Calculated properties

hybrid DFT (HSE06) run on HgTlCl, (100) film, about 9 Å thick (on the ordered crystal's own axes), with F for the outermost Cl finished: theoretical energy gap = 1.5 eV